Calculated properties

With r2SCAN+SOC, we obtain for ScAuAg (I4mm) (+1% axial strain in the [110] direction) a density of states within about 0.2 eV of the Fermi energy of 0.353 states/eV per atom, a mean Fermi speed of 5.606 10⁵ m/s, a strain energy Es of 1.012 meV/atom and a longitudinal stress in uniaxial tension (+) or compression (−) of 1.793 GPa.
Calculations on Sn2S2SeTe (P3m1) (+1% uniaxial strain along [1-100]) with LDA (VWN) yield a density of states within about 0.2 eV of the Fermi energy of 0.230 states/eV per atom.